Calculated properties

1. Si dangling bond with C, C, N back bonds plus an extra Br, near the interface of nitrided SiO2 and 4H-SiC(11-20), 0.7 Å into the 4H-SiC from interface 2: HSE06 (remark: one site in one model; the site was built around H, so may be tight; a lower structure may be missing; not checked against measurements) passivation reaction energy (negative if exothermic) exchanging atoms with Br2 molecules (Fermi level at mid-gap of 4H-SiC) -1.58 eV, passivation reaction energy (negative if exothermic) from HBr, releasing 1/2 H2 (Fermi level at mid-gap of 4H-SiC) -1.04 eV